First-principles data

a regular Hf-O bond near the interface of HfO2 on In-terminated InAs(001), 3.2 Å into the amorphous HfO2 from interface 1, the upper cation-terminated (001) face of InAs against HfO2, total charge 0, reaction: among the atoms of Hf-O + H2, a step that breaks In-O, In-O, O-Hf, O-Hf, Hf-O and H-H and forms In-O, In-H, O-Hf, O-H, O-Hf, Hf-O and Hf-O / HSE (remark: one path at one site in one model; a more direct path may be much lower; not checked against measurements) / activation barrier in the forward direction 0.85 eV / ETS − EFS 0.54 eV
a regular Si-O bond near the interface of SiO2 on Si(001), 0.7 Å into the amorphous SiO2 from interface 1, total charge 0, reaction: among the atoms of Si-O + HCl, a step that breaks Cl-H and forms Si-Cl and O-H / HISS (remark: one path at one site in one model; a more direct path may be much lower; not checked against measurements) / activation barrier in the forward direction 1.75 eV / ETS − EFS 0.19 eV
normal In–O bond near the Al2O3/In0.5Ga0.5As interface on the cation-terminated (001) face, 0.5 Å into the amorphous Al2O3 from interface 1, the upper cation-terminated (001) face of In0.5Ga0.5As against Al2O3, total charge 0, reaction: among the atoms of In-O + HF, a step that breaks In-O and F-H and forms O-H / HISS (remark: one path at one site in one model; a more direct path may be much lower; not checked against measurements) / activation barrier in the forward direction 0.03 eV / ETS − EFS 1.21 eV
O vacancy near the interface of SiO2 on Si0.5Ge0.5(001) strained to Si, 5.7 Å into the amorphous SiO2 from interface 1, total charge 0, reaction: Si-Si + H2 → Si-H + H-Si / HISS (remark: one path at one site in one model; the reactants have a lower arrangement; not checked against measurements) / activation barrier in the forward direction 1.79 eV / energy change of the reaction (products minus reactants) -2.21 eV